First-principles data

Task: estimate the HSE06 result for Sr2Sc2Bi2S (space group No. 139).
Answer: DOS near EF (about ±0.2 eV) 0.976 states/eV per atom

Task: estimate the HSE06+D3 result for γ-H4NI.
Answer: electron effective mass m* 0.31 mₑ